DFT results

At the MACE-MPA-0 (machine-learned potential) level, Ni<sub>6</sub>PbSb (P4/mmm, no. 123) shows an elastic constant C44 of 78.26 GPa.

At the GGA-PBEsol level, a two-dimensional structure of NbS<sub>2</sub> (niobium(IV) sulfide) (at the lattice parameters of NbSe<sub>2</sub>) shows a calculated band gap of 0.00 eV.

According to GGA-PBE, InGaPSb (P3m1, no. 156) (biaxially strained by +1% in the (0001) plane) has a lattice constant a of 4.316 Å, a lattice constant c of 7.136 Å, a density of 4.865 g/cm³, a mean distance to the nearest neighbour of 2.606 Å, a shortest distance from Sb to its first shell of neighbours of 2.702 Å and a longest distance from Sb to its first shell of neighbours of 2.775 Å.

At the PBE+U level, EuRh<sub>3</sub>Ge<sub>7</sub> (R-3c, no. 167) shows a net moment of 0.63 μB per atom.

At the r²SCAN level, Ni<sub>2</sub>Ge (dinickel germanide) (P6<sub>3</sub>/mmc, no. 194) (biaxially strained by +2% in the (0001) plane) shows a density of states within about 0.2 eV of the Fermi level of 0.614 states/eV per atom.

At the PET-OMat-S (machine-learned potential) level, zinc blende indium monophosphide (under biaxial strain of +2% in the (001) plane, other dimensions fixed) shows a lowest optical phonon at the zone centre (negative if imaginary) of 268.1 cm⁻¹.

At the PET-OMat-S (machine-learned potential) level, Li<sub>3</sub>Zn (Fm-3m, no. 225) (at the lattice parameters of Li<sub>3</sub>Au) shows a lowest optical phonon at the zone centre (negative if imaginary) of 186.3 cm⁻¹.

At the PW91+SOC level, C15 SrIr<sub>2</sub> (biaxially strained by +2% in the (001) plane) shows a density of states within about 0.2 eV of the Fermi level of 1.044 states/eV per atom.

According to PET-OMat-S (machine-learned potential), CoAgAl<sub>2</sub> (P4/mmm, no. 123) (at 6 GPa) has a volume of 13.5 Å³ per atom.

According to rev-vdW-DF2, orthorhombic germanium(II) selenide (+1.5% uniaxial deformation along [001]) has a mean electron mass of 0.24 electron masses.

At the RPBE level, Cd3CS (Pmmm) (on the lattice of Cd3CSe) shows a density of states within about 0.2 eV of the Fermi level of 0.104 states/eV per atom.

At the GGA-PBE level, AlGaZnO<sub>4</sub> (R3m, no. 160) shows a hole mass (harmonic mean over directions) of 1.195 m_e.

According to GGA-PBEsol, Pd<sub>2</sub>Pt<sub>6</sub>GeSi<sub>7</sub> (Pm, no. 6) has a density of 11.46 g/cm³, a mean distance to the nearest neighbour of 2.429 Å, a lattice constant a of 8.179 Å, a lattice constant b of 3.581 Å, a lattice constant c of 8.196 Å and a β of the conventional cell of 93.75 °.

At the LDA level, Ga5AlP5As (Cm) shows a calculated smallest direct gap of 0.908 eV.

At the GGA-PBE level, vacancy-ordered double perovskite Rb2TeCl6 (Fm-3m) (-3.6% biaxial strain in the (001) plane) shows a hole mass (harmonic mean over directions) of 1.750 m_e, an energy relative to the unstrained cell of 5.655 meV/atom and a mean in-plane stress, positive in tension of -0.767 GPa.

According to GGA-PBEsol, CaMgSnO<sub>4</sub> (I4mm, no. 107) has a density of 4.485 g/cm³, a mean distance to the nearest neighbour of 1.990 Å, a lattice constant a of 3.998 Å, a lattice constant c of 11.45 Å and a mean distance from the Sn site to its 6 nearest neighbours of 2.005 Å.